PW6B95-D3(BJ)//ωB97X-D3(BJ) predicts that gaseous Ni(CH3N(CH3)NH)Cl (remark: a ground state's spin is unsure) has a singlet–triplet energy difference (singlet minus triplet) of -0.7 kJ/mol.